1. B1 MgO, Na-Na pair (NaMg–NaMg), charge -1, spin 1/2, about C2v symmetry, nucleus: Na with 6 O at 2.21 to 2.30 Å, part of the defect, 2.3 Å from the atom with the most spin, mean of 2 alike: HSE06 (remark: HSE06, which gave the structure, may spread the hole too far; the isotropic part lacks core polarization) isotropic hyperfine constant A_iso of ²³Na -8.32 MHz, anisotropic ²³Na hyperfine constant b (A∥ = a + 2b) 2.90 MHz
2. wurtzite ZnO, Ag-Na pair (AgZn–NaZn), charge -1, spin 1/2, about Cs symmetry, nucleus: Na with 4 O at 2.17 to 2.25 Å, part of the defect, 2.96 Å from the atom with the most spin: PBEsol on HSE06 geometries (remark: sensitive to the k-mesh; the isotropic part lacks core polarization) isotropic hyperfine constant A_iso of ²³Na -2.28 MHz, anisotropic ²³Na hyperfine constant b (A∥ = a + 2b) -0.56 MHz
3. tetragonal SrTiO3 [I4/mcm, no. 140], Na-Na pair (NaSr–NaSr), charge -1, spin 1/2, about C1 symmetry, nucleus: Na with 11 O at 2.60 to 2.97 Å, part of the defect, 6.19 Å from the atom with the most spin: DD-PBE0 on HSE06 geometries (remark: this charge is never the stable one; some of the distortion may be the host's own; the isotropic part lacks core polarization) isotropic hyperfine constant A_iso of ²³Na -0.01 MHz, anisotropic ²³Na hyperfine constant b (A∥ = a + 2b) 0.08 MHz